Cl at the Σ11 (113)[1-10] symmetric tilt grain boundary in fcc Ir, substituting for Ir 1.6 Å from the boundary plane, one solute atom per 0.86 nm² by r2SCAN meta-GGA (remark: this method missed its lab check) -> segregation energy from a substitutional site in bulk Ir (negative if bound) -0.52 eV